Computed values

At the ωB97M(2)//PBE0-D3(BJ) level, the gas-phase reaction RuF5 + H2 → RuHF4 + HF (remark: not checked against measurements) shows a reaction enthalpy change, ΔH_rxn (298 K) of -84.9 kJ/mol.